| compound | space group | method | product of resistivity and electron mean free path along the least favourable axis [×10⁻¹⁶ Ω m²] |
|---|---|---|---|
| tetragonal CaGaGe2Pd | #119 | DFT-r2SCAN | 22.6 |